At the r2SCAN meta-GGA level, Mg<sub>2</sub>InBi<sub>2</sub> [#164] shows a G of 11 GPa and an E-modulus of 29 GPa.
According to r2SCAN meta-GGA, MgGeSe2 [R-3m] has a G of 40 GPa and an E-modulus of 100 GPa.
At the r2SCAN meta-GGA level, Ti<sub>2</sub>Ta<sub>2</sub>O<sub>9</sub> [#63] shows a G of 47.4 GPa and an E-modulus of 128 GPa.
According to r²SCAN+rVV10, MgAl<sub>2</sub>As<sub>2</sub>Se [#31] has a G of 32 GPa and an E-modulus of 84 GPa.
At the r2SCAN meta-GGA level, La<sub>6</sub>YCd [#225] shows a G of 18 GPa and an E-modulus of 46 GPa.
At the r2SCAN meta-GGA level, ullmannite-type IrSbSe shows a G of 90 GPa and an E-modulus of 223 GPa.
At the r²SCAN+rVV10 level, cobalt monoboride (CoB) [#216] shows a G of 7 GPa and an E-modulus of 19 GPa.
At the r2SCAN meta-GGA level, Ta<sub>6</sub>O [#70] shows a G of 84 GPa and an E-modulus of 225 GPa.